First-principles data

compound, symmetry, system, functional, remark, result
MgPd5, Cmmm, at 4.5 GPa, MS2, -, density of states within about 0.2 eV of the Fermi level 0.937 states/eV per atom
AgBaCuS₃SeSn, "P1, No. 1", -, PBEsol+D3(BJ), doubtful: it includes the strain energy of another functional's geometry, formation energy -0.81 eV/atom
Ag₂As₂LaSr, "P3̄m1, No. 164", on the lattice of SrLaAg2Sb2, GGA-PBEsol, -, lowest optical phonon at the zone centre (negative if imaginary) 60.17 cm⁻¹
LiLuSTe, "R3̄m, No. 166", -, PET-OMat-S (machine-learned potential), -, volume 24.2 Å³/atom
Br₂I₄Rb₂Th, "C2/m, No. 12", -, r²SCAN, -, computed band gap 3.63 eV
Mg₂RhSr, "R3m, No. 160", -, r²SCAN, -, formation energy -0.23 eV/atom
S₃SeSr₄, "Pm3̄m, No. 221", -, GGA-PBEsol, without LO-TO splitting, highest zone-center phonon 200 cm-1
FI₃Rb₂V, "Immm, No. 71", -, HSE, -, volume 34.6 Å³/atom